HSE06@PBE run on orthorhombic Al₄P₃As [Amm2] finished: calculated band gap = 2.02 eV
PBE run on Bi3AlN4 [P-43m] finished: calculated band gap = 0.00 eV